We ran HSE06 on N substituting for Se in wurtzite cadmium selenide (Δμi = 0 for all elements, relative to the elemental phases) (remark: a lower state may be missing; not checked against measurements) and found that its formation energy with Fermi level in mid gap is 3.90 eV, its most stable charge with Fermi level in mid gap is -1 e, its formation energy with Fermi level at valence band top (charge +2) is 4.25 eV, its formation energy with Fermi level at valence band top (charge 0) is 4.29 eV and its formation energy with Fermi level at valence band top (charge -1) is 4.69 eV. When (N2)_i in a-Ga2O3 (site: beside a void, form at q = 0: N2 molecule, metal bonds: none on either N, EC − EF = 0 eV, reference: N2(g)) is calculated with r2SCAN (remark: a learned potential made the glass; not checked against measurements; without dispersion; one site in one model), the formation energy (charge 0) is 0.46 eV. We ran r2SCAN on hydrogen at the (11-23)[1-100] symmetric tilt grain boundary in hcp ruthenium (one impurity atom per 0.83 nm²) (remark: this method missed its lab check) and found that its segregation energy from an interstitial site in bulk Ru (negative if bound) (most stable site) is -0.21 eV. We ran HSE06 ΔSCF on r²SCAN+rVV10 geometries on a W atom (bonded to 2 O and 2 Cl) of gaseous dichlorodioxotungsten (WO2Cl2) (in the isolated-molecule limit) (remark: its lab check passed, but lacked some of these elements; less sure for a transition metal in a compound) and found that its core-level W 4f7/2 binding-energy shift (relative to W bonded to 6 F in gaseous WF6) is -3.89 eV. When antiperovskite La3AlN (Pm-3m) (r2SCAN structure) is calculated with r2SCAN (remark: without dispersion, so weakly bound layers or chains may lie too far apart), the ballistic conductance per area (across the (001) plane) is 0.316 ×10¹⁵ S/m², the ballistic conductance per area (across the (110) plane) is 0.332 ×10¹⁵ S/m² and the ballistic conductance per area (across the (111) plane) is 0.342 ×10¹⁵ S/m². When the reaction Al(N(CH3)2)3* + IrF6* → Al(N(CH3)2)3F* + IrF5* on Al/Ir-terminated IrAl(110) is calculated with harmonic transition-state theory on rev-vdW-DF2 (remark: this method missed its lab check on barriers; only an estimate, as no saddle converged), the log10 of the backward rate constant in s⁻¹ (300 °C, per site at unit coverages) is -7.4. When a shorted capacitor of wurtzite Al0.67Sc0.33N (0001) between Pt(111) electrodes (8 cation planes thick, ordered alloy with zigzag chains of the rarer cation, fcc Pt strained to fit the film, single domain, with 1 N added for each outermost cation at its top interface, polarized toward the top interface, at the interface that the polarization points away from) is calculated with r²SCAN+rVV10 (remark: not checked against measurements), the areal density of contacts from the film's Al to the electrode's Pt is 21.7 per nm², the shortest length of contacts from the film's Al to the electrode's Pt is 3.01 Å and the mean length of contacts from the film's Al to the electrode's Pt is 3.05 Å. When the molecular H2 interstitial defect in amorphous GaZnO (Ga/Zn = 1/2) (Fermi level at the CBM, referenced to gas-phase H2) is calculated with HSE06 (relaxed in HSE06) (remark: a learned potential made the glass; not checked against measurements), the standard deviation over sites beside voids of the formation energy (charge 0, where H2 stays whole) is 0.08 eV. When Cu (Fm-3m) (in biaxial tension in (111), equal strains in the plane, free along its normal) is calculated with r2SCAN, the distance between the Cu-Cu neighbours that the load stretches most (at 0% biaxial strain) is 2.527 Å, the distance between the Cu-Cu neighbours that the load stretches most (at 0.8% biaxial strain) is 2.547 Å, the distance between the Cu-Cu neighbours that the load stretches most (at 2% biaxial strain) is 2.577 Å, the distance between the Cu-Cu neighbours that the load stretches most (at 4% biaxial strain) is 2.628 Å, the distance between the Cu-Cu neighbours that the load stretches most (at 6% biaxial strain) is 2.678 Å and the distance between the Cu-Cu neighbours that the load stretches most (at 8% biaxial strain) is 2.729 Å. We ran r²SCAN+rVV10 + harmonic transition-state theory on rescaled r²SCAN geometries and vibrations on diffusion of interstitial O in cubic platinum (Fm-3m, No. 225) (remark: the same calculation in r2SCAN missed its lab check on diffusivities; run without spin, though r2SCAN would give the crystal moments; most of the impurity would be trapped at vacancies, so a measured diffusivity would be lower) and found that its log10 of the diffusivity in m²/s (100 °C) is -28.3, its log10 of the diffusivity in m²/s (400 °C) is -18.3, its log10 of the diffusivity in m²/s (800 °C) is -13.7, its activation energy of diffusion (Arrhenius slope at 400 °C) is 1.66 eV and its log10 of the diffusion prefactor D0 in m²/s (400 °C) is -5.9. When an isolated neutral In–Sn atom pair (spin treatment: unrestricted, state: lowest found) is calculated with scalar-relativistic r²SCAN, the expectation value of S² (2.4 Å apart) is 3.76. When the reaction SiH4(g) → SiH3* + H* (dissociative adsorption; SiH3 goes to the Si atom and H to the Ga atom) at the two atoms of one dimer (bare Si and bare Ga) on clean Si(001)-(2×1) surface (periodic surface cell, 2.36 nm²) is calculated with rev-vdW-DF2//r²SCAN+rVV10 (remark: r2SCAN+rVV10 missed its lab check on barriers; a lower path may exist), the activation barrier (from the adsorbed state) is 0.73 eV, the transition-state energy (relative to the separated reactants) is 0.34 eV, the reverse barrier is 1.51 eV and the overall barrier (largest rise from any state to a later one) is 0.73 eV.